DFT results

Compound & Space group & Case & Functional & Result \\
\hline
NbW$_{3}$ & Fm$\bar{3}$m & - & G₀W₀@r2SCAN & G0W0 quasiparticle lifetime of electrons 2 eV above the Fermi level 24.2 fs; inelastic mean free path (IMFP) of 2 eV electrons from G₀W₀ 19.8 nm; inelastic mean free path (IMFP) of 5 eV electrons from G₀W₀ 1.8 nm; τ$_{h}$ at 2 eV (G₀W₀) 11.3 fs; G0W0 hole inelastic mean free path at 2 eV 5.1 nm \\
Ca2Y & P-3m1 & start: r²SCAN & G₀W₀@r2SCAN & G0W0 quasiparticle lifetime of electrons 2 eV above the Fermi level 2.7 fs; inelastic mean free path (IMFP) of 2 eV electrons from G₀W₀ 0.7 nm; τ$_{h}$ at 2 eV (G₀W₀) 1.3 fs; G0W0 hole inelastic mean free path at 2 eV 0.9 nm; inelastic mean free path (IMFP) of 5 eV electrons from G₀W₀ 0.2 nm \\
Cs$_{6}$H$_{2}$Pd & P$\bar{3}$m1 & start: r²SCAN & G₀W₀@r2SCAN & G0W0 quasiparticle lifetime of electrons 2 eV above the Fermi level 1.7 fs; inelastic mean free path (IMFP) of 2 eV electrons from G₀W₀ 0.4 nm; τ$_{h}$ at 2 eV (G₀W₀) 8.6 fs; G0W0 hole inelastic mean free path at 2 eV 0.6 nm; inelastic mean free path (IMFP) of 5 eV electrons from G₀W₀ 0.2 nm \\
Au$_{4}$MgZn$_{3}$ & Im$\bar{3}$m & - & G₀W₀@r2SCAN & G0W0 quasiparticle lifetime of electrons 2 eV above the Fermi level 18.8 fs; inelastic mean free path (IMFP) of 2 eV electrons from G₀W₀ 21.9 nm; inelastic mean free path (IMFP) of 5 eV electrons from G₀W₀ 4.6 nm; τ$_{h}$ at 2 eV (G₀W₀) 15.4 fs; G0W0 hole inelastic mean free path at 2 eV 17.0 nm \\
PdSc$_{4}$ & I4/mmm & start: r²SCAN & G₀W₀@r2SCAN & G0W0 quasiparticle lifetime of electrons 2 eV above the Fermi level 3.1 fs; inelastic mean free path (IMFP) of 2 eV electrons from G₀W₀ 0.5 nm; τ$_{h}$ at 2 eV (G₀W₀) 2.0 fs; G0W0 hole inelastic mean free path at 2 eV 1.1 nm; inelastic mean free path (IMFP) of 5 eV electrons from G₀W₀ 0.3 nm \\
AsBeHf & P$\bar{6}$m2 & - & G₀W₀@r2SCAN & G0W0 quasiparticle lifetime of electrons 2 eV above the Fermi level 7.3 fs; inelastic mean free path (IMFP) of 2 eV electrons from G₀W₀ 4.8 nm; inelastic mean free path (IMFP) of 5 eV electrons from G₀W₀ 1.2 nm; τ$_{h}$ at 2 eV (G₀W₀) 9.7 fs; G0W0 hole inelastic mean free path at 2 eV 6.5 nm \\
CLu & Fm$\bar{3}$m & - & G₀W₀@r2SCAN & G0W0 quasiparticle lifetime of electrons 2 eV above the Fermi level 4.0 fs; inelastic mean free path (IMFP) of 2 eV electrons from G₀W₀ 3.6 nm; inelastic mean free path (IMFP) of 5 eV electrons from G₀W₀ 2.3 nm; τ$_{h}$ at 2 eV (G₀W₀) 1.0 fs; G0W0 hole inelastic mean free path at 2 eV 0.5 nm \\
Hf$_{3}$N$_{4}$Zr & P6$_{3}$/mmc & - & G₀W₀@r2SCAN & G0W0 quasiparticle lifetime of electrons 2 eV above the Fermi level 8.9 fs; inelastic mean free path (IMFP) of 2 eV electrons from G₀W₀ 5.3 nm; inelastic mean free path (IMFP) of 5 eV electrons from G₀W₀ 0.7 nm; τ$_{h}$ at 2 eV (G₀W₀) 5.6 fs; G0W0 hole inelastic mean free path at 2 eV 4.2 nm \\